formula & space group & theory & result \\
\hline
triclinic C$_{16}$H$_{14}$F$_{6}$N$_{4}$O$_{6}$S$_{2}$Te$_{2}$ & P-1 & r²SCAN+rVV10 shifted to the HSE06 gap & real part of the refractive index at 589 nm with the electric field 56° off the a axis 1.68; 589 nm refractive index for polarization 37° off the c-axis 2.32; refractive index at 589 nm in a direction 21° from the b axis 3.77 \\
monoclinic NaAcI$_{4}$ & C2/m & r²SCAN+rVV10 shifted to the HSE06 gap & refractive index n$_{a}$ at 589 nm 1.97; b-axis refractive index at 589 nm 2.00; n(589 nm, E ⊥ ab) 2.04 \\
C19H15N3OS & P21 & r²SCAN+rVV10 shifted to the HSE06 gap & b-axis refractive index at 589 nm 1.81; real part of the refractive index at 589 nm with the electric field 43° off the a axis 1.85; 589 nm refractive index for polarization 21° off the c-axis 2.15 \\
tetragonal FeThF$_{6}$ & I4/mmm & r²SCAN+U shifted to the HSE06 gap & refractive index at 589 nm (E ⊥ c) 1.45; refractive index n in the crystallographic c direction at λ = 589 nm 1.43 \\
trigonal Gd$_{2}$O$_{2}$Se (gadolinium oxyselenide) & P-3m1 & r²SCAN shifted to the HSE06 gap & refractive index at 589 nm (E ⊥ c) 2.33; refractive index n in the crystallographic c direction at λ = 589 nm 2.37 \\
orthorhombic MgMnO$_{3}$ & Pnma & r²SCAN+U shifted to the HSE06 gap & refractive index n$_{a}$ at 589 nm 2.74; b-axis refractive index at 589 nm 2.80; refractive index n in the crystallographic c direction at λ = 589 nm 2.64 \\
orthorhombic RbZnPuTe$_{3}$ & Cmcm & r²SCAN+rVV10 shifted to the HSE06 gap & refractive index n$_{a}$ at 589 nm 3.31; b-axis refractive index at 589 nm 2.55; refractive index n in the crystallographic c direction at λ = 589 nm 2.94 \\
monoclinic La$_{2}$MnFeO$_{6}$ & C2/m & r²SCAN+U shifted to the HSE06 gap & 589 nm refractive index for polarization 59° off the c-axis 2.35; b-axis refractive index at 589 nm 2.37; real part of the refractive index at 589 nm with the electric field 26° off the a axis 2.46 \\
orthorhombic Fr$_{2}$Ni$_{3}$Se$_{4}$ & Fmmm & r²SCAN+rVV10 shifted to the HSE06 gap & refractive index n$_{a}$ at 589 nm 2.90; b-axis refractive index at 589 nm 2.90; refractive index n in the crystallographic c direction at λ = 589 nm 2.71 \\
orthorhombic RaPb$_{4}$Se$_{5}$ & Immm & r²SCAN shifted to the HSE06 gap with spin–orbit coupling & refractive index n$_{a}$ at 589 nm 4.84; b-axis refractive index at 589 nm 4.63; refractive index n in the crystallographic c direction at λ = 589 nm 4.73 \\
C2H8N2O3 & Pna21 & r²SCAN+rVV10 shifted to the HSE06 gap & refractive index n$_{a}$ at 589 nm 1.61; b-axis refractive index at 589 nm 1.53; refractive index n in the crystallographic c direction at λ = 589 nm 1.52 \\
monoclinic NaBiSn$_{2}$Br$_{8}$ & P2/m & r²SCAN shifted to the HSE06 gap with spin–orbit coupling & b-axis refractive index at 589 nm 2.59; real part of the refractive index at 589 nm with the electric field 23° off the a axis 3.02; 589 nm refractive index for polarization 22° off the c-axis 3.14 \\